{"compound": "β-BiI", "space_group": "C2/m", "system": "+1% biaxial strain in the (100) plane", "method": "r2SCAN+D3(BJ)", "longest center-to-vertex distance in the I coordination polyhedron [Å]": 3.128}
{"compound": "InI", "space_group": "Cmcm", "system": "pressure: 3 GPa", "method": "DFT (r2SCAN)", "longest center-to-vertex distance in the I coordination polyhedron [Å]": 3.345, "ΔV/V0 [%]": -12.42}
{"compound": "SrPbAsI", "space_group": "Pmm2", "system": "pressure: 2 GPa", "method": "DFT (PBEsol)", "longest center-to-vertex distance in the I coordination polyhedron [Å]": 3.126, "ΔV/V0 [%]": -8.494}
{"compound": "PdSbI", "space_group": "Pca21", "system": "-4.5% equibiaxial strain in (001)", "method": "PBE+D3(BJ)", "longest center-to-vertex distance in the I coordination polyhedron [Å]": 3.136, "relative change in the (001) interplanar spacing [%]": 7.376}
{"compound": "Mn2PI", "space_group": "Cm", "system": "[100] axis strained uniaxially by -2%", "method": "DFT (PBE)", "longest center-to-vertex distance in the I coordination polyhedron [Å]": 3.257, "average strain perpendicular to the loading direction [%]": 0.237}
{"compound": "CsGeI2Br", "space_group": "Pmmm", "system": "+0.8% equibiaxial strain in (001)", "method": "DFT (PBEsol)", "longest center-to-vertex distance in the I coordination polyhedron [Å]": 2.999, "relative change in the (001) interplanar spacing [%]": -0.487}